Computed values

| crystal | system | method | remark | orders of magnitude by which uptake on W(110) is faster than on SiO$_{2}$ at 150 °C | orders of magnitude by which uptake on W(110) is faster than on SiO$_{2}$ at 250 °C | orders of magnitude by which uptake on W(110) is faster than on SiO$_{2}$ at 350 °C |
|---|---|---|---|---|---|---|
| bare W(110) vs. a-SiO$_{2}$ (4.1 OH/nm²) | initial uptake of HfCl4 after the inhibitor benzenethiol (100 Pa; a layer with a one-molecule gap in each cell wherever it stays), gas-phase precursor at a pressure of 10 Pa | transition-state theory on r2SCAN+rVV10 (no better than guessing on published processes) | this method missed its lab check on sticking probabilities; first steps on ideal surfaces, not a film's selectivity; one patch of a glass that a learned potential made; the slab has a lower form; this approach missed its lab check on selectivity; uptake on W(110) may be too high | 0.0 | 0.0 | 0.0 |